Calculated properties

Crystal & Method & Remark & Result \\
\hline
reaction Ru(EtCp)* + O* → Ru(cyclo[C(CH2CH3)CCHCHCH])* + OH* on Ru(10-15) & optB88-vdW//rev-vdW-DF2 & this method puts whole depositions too far uphill & reaction energy (each species adsorbed separately) 0.56 eV \\
gas-phase reaction AsH2(vinyl) → AsH + C2H4 & transition-state theory on CCSD(T)//PBE0-D3(BJ) & not checked against measurements; the products need a change of spin & log10 of the high-pressure rate constant in s⁻¹ (200 °C) -5.5; log10 of the high-pressure rate constant in s⁻¹ (300 °C) -2.1; log10 of the high-pressure rate constant in s⁻¹ (400 °C) 0.2 \\